Calculated properties

the reaction Ru(CH2CHCH2)2(cod)* → Ru(CH2CHCH2)(cod)* + CH2CHCH2* on Ru(0001) (cod: 1,5-cyclooctadiene) was studied in harmonic transition-state theory on optB88-vdW//rev-vdW-DF2 (remark: the same calculation in rev-vdW-DF2 missed its lab check on barriers; it probably has a faster way to split; only an estimate, as no saddle converged), where its log10 of the forward rate constant in s⁻¹ (200 °C) equals 9.5, its log10 of the forward rate constant in s⁻¹ (300 °C) equals 10.2, its log10 of the forward rate constant in s⁻¹ (400 °C) equals 10.7, its log10 of the backward rate constant in s⁻¹ (300 °C, per site at unit coverages) equals -9.8 and its log10 of the reaction probability per collision from the gas (300 °C) equals 0.0. the reaction Mo(N(CH3)2)4* → Mo(CH3NCH2)(N(CH3)2)3* + H* on Mo(110) precovered with 4.6 O per nm² (1.75 nm² cell) was studied in harmonic transition-state theory on rev-vdW-DF2 (remark: this method missed its lab check on clean surfaces' barriers; may be too fast, as any rise to the separated fragments isn't counted), where its log10 of the forward rate constant in s⁻¹ (200 °C) equals 9.1, its log10 of the forward rate constant in s⁻¹ (300 °C) equals 9.8, its log10 of the forward rate constant in s⁻¹ (400 °C) equals 10.2 and its log10 of the reaction probability per collision from the gas (300 °C, if the layer doesn't block it) equals 0.0. Within harmonic transition-state theory on rev-vdW-DF2, the reaction HMe-amd* → Me-amd* + H* on Al-terminated θ-CuAl2(001) (HMe-amd: N,N'-dimethylacetamidine, Me-amd: N,N'-dimethylacetamidinate) (remark: this method missed its lab check on barriers) is found to have a log10 of the forward rate constant in s⁻¹ (200 °C) of 4.9, a log10 of the forward rate constant in s⁻¹ (300 °C) of 6.5, a log10 of the forward rate constant in s⁻¹ (400 °C) of 7.7, a log10 of the backward rate constant in s⁻¹ (300 °C, per site at unit coverages) of 2.8 and a log10 of the reaction probability per collision from the gas (300 °C) of 0.0. RhCl* dissociation to Rh* and Cl* on the Rh(211) surface was studied in harmonic transition-state theory on r2SCAN+rVV10//rev-vdW-DF2 (remark: the same calculation in rev-vdW-DF2 missed its lab check on barriers; the slab's lower magnetic state isn't used), where its log10 of the forward rate constant in s⁻¹ (200 °C) equals 10.3, its log10 of the forward rate constant in s⁻¹ (300 °C) equals 10.7, its log10 of the forward rate constant in s⁻¹ (400 °C) equals 11.0 and its log10 of the backward rate constant in s⁻¹ (300 °C, per site at unit coverages) equals 10.5. CHCHC* → CHC* + CH* on Ir(211) was studied in harmonic transition-state theory on r2SCAN+rVV10//rev-vdW-DF2 (remark: the same calculation in rev-vdW-DF2 missed its lab check on barriers), where its log10 of the forward rate constant in s⁻¹ (200 °C) equals -0.8, its log10 of the forward rate constant in s⁻¹ (300 °C) equals 1.6, its log10 of the forward rate constant in s⁻¹ (400 °C) equals 3.4 and its log10 of the backward rate constant in s⁻¹ (300 °C, per site at unit coverages) equals -1.1. Within harmonic transition-state theory on r2SCAN+rVV10//rev-vdW-DF2, the dissociation of adsorbed SiFN(CH3)2 into adsorbed N(CH3)2 and SiF on the Si-terminated (112) surface of tetragonal MoSi2 (remark: the same calculation in rev-vdW-DF2 missed its lab check on barriers; the surface itself rearranges) is found to have a log10 of the forward rate constant in s⁻¹ (200 °C) of 11.8, a log10 of the forward rate constant in s⁻¹ (300 °C) of 12.0, a log10 of the forward rate constant in s⁻¹ (400 °C) of 12.2 and a log10 of the backward rate constant in s⁻¹ (300 °C, per site at unit coverages) of 11.6. Within harmonic transition-state theory on RPBE//rev-vdW-DF2, the reaction SiHI3* → SiI3* + H* on Ru/Si-terminated CsCl-type RuSi(110) (remark: the path may rise further; it probably has a faster way to split; only an estimate, as no saddle converged; the reactant is unbound in this method, so this means little) is found to have a log10 of the forward rate constant in s⁻¹ (200 °C) of 11.3, a log10 of the forward rate constant in s⁻¹ (300 °C) of 11.6 and a log10 of the forward rate constant in s⁻¹ (400 °C) of 11.8. the reaction Ti(N(CH3)2)2(NH2)Cl* → Ti(N(CH3)2)2Cl* + NH2* on N/Ti-terminated TiN(100) was studied in harmonic transition-state theory on r2SCAN+rVV10//rev-vdW-DF2 (remark: the same calculation in rev-vdW-DF2 missed its lab check on barriers), where its log10 of the forward rate constant in s⁻¹ (200 °C) equals -3.6, its log10 of the forward rate constant in s⁻¹ (300 °C) equals -0.5, its log10 of the forward rate constant in s⁻¹ (400 °C) equals 1.6 and its log10 of the backward rate constant in s⁻¹ (300 °C, per site at unit coverages) equals 10.2.